Calculated properties

With DFT-r2SCAN, we obtain for the (100) surface of BVS4 [I-4] (10.1 Å film) an ionization energy of 5.40 eV. With rev-vdW-DF2, we obtain for a two-dimensional (2D) nanosheet of graphite (C) [P6<sub>3</sub>/mmc] (2 layers) an average nearest-neighbor distance of 1.423 Å, a vertical height h between the lowest and highest atoms of 3.341 Å and an average layer spacing d<sub>avg</sub> of 3.340 Å. Calculations on Pt<sub>6</sub>TaGeSi [P-6] with PET-OMAD-S (machine-learned potential) yield a cell volume per atom of 15.3 A^3/atom. With DFT-PBEsol, we obtain for the (110) surface of Ti5Te2Se2 [C2/m] (10.0 Å film) a workfunction of 3.59 eV.